First-principles data

Within rev-vdW-DF2 on r2SCAN+rVV10 geometries, Mo adatom on free-standing graphene with a F-passivated six-atom pore (one ring missing), one F on each of the 6 rim atoms (remark: the same calculation in r2SCAN+rVV10 missed its lab check; a lower state that displaces an atom of the sheet isn't counted) is found to have a binding energy (at its deepest site, against the free atom, positive if bound) of 0.96 eV and an energy relative to an adatom on the pristine sheet (at its deepest site) of -0.60 eV.
Within r2SCAN ΔSCF on r2SCAN+rVV10 geometries, a Cl atom (bonded to Ge of the surface) of the adsorbed product of the step MoO2Cl2 → MoO2Cl* + Cl* on unpassivated germanium (100) in the p(2×2) tilted-dimer structure (coverage 0.78 × 10¹⁴ cm⁻²) (remark: its lab check passed, but had no case like this; the product may have lower forms) is found to have a core-level Cl 2p3/2 binding energy (from the vacuum level of the adsorbate-free surface, calibrated to one measured line) of 203.01 eV.